polar orthorhombic (Pca21) ZrO2 with Ge on 6.25% of the cation sites, (111) film at -1% biaxial strain, one quasi-random Zr30Ge2O64 cell, uniform polarization reversal through the tetragonal structure / HSE06 on r²SCAN+rVV10 geometries / calculated energy gap (at the transition state) 5.61 eV